First-principles data

Within r²SCAN+rVV10, a sheet of orthorhombic SiP2 (Pnma) (3 layers) is found to have an E_vac − E_CBM of 4.26 eV.
Ba2AuP (Fm-3m) was studied in r2SCAN meta-GGA, where its orientationally averaged effective hole mass (harmonic average) equals 0.266 m_0.
Al substituting for Cr in Cr2GaN (P63/mmc) (1 in 16) was studied in DFT (PBEsol) (remark: doubtful: the cells may be in different spin or electronic states, so their differences needn't come from the stated change), where its energy of substitution equals 0.00 eV.
A (010) slab of barium scandium gold sulfide (BaScAuS3) (P2_1/m) (d_slab = 5.9 Å) was studied in DFT (PBEsol), where its VBM depth below vacuum equals 4.57 eV.
Within HSE06 hybrid DFT, TiTa3Mo4 (P4/mmm) is found to have an electronic density of states near the Fermi level (within about 0.4 eV) of 0.871 states/eV per atom.
Within r2SCAN meta-GGA, the Zr-Sc-Ir-Co compound Zr2ScIr6Co3 (C2/m) (remark: doubtful: the cell and its end members may not have kept one structure) is found to have an energy of mixing ΔE_mix (reference states: ZrIr2Co and ScIr2Co, both in space group P4/mmm) of -23.88 meV/atom.
Within r²SCAN+rVV10, Cs2NaCrF6 (Fm-3m) is found to have a net spin moment of 0.30 μ_B/atom.
Within DFT (PBEsol), a (100) slab of europium platinum germanide (EuPtGe3) (I4mm) (d_slab = 6.7 Å) is found to have a vacuum work function of 4.12 eV.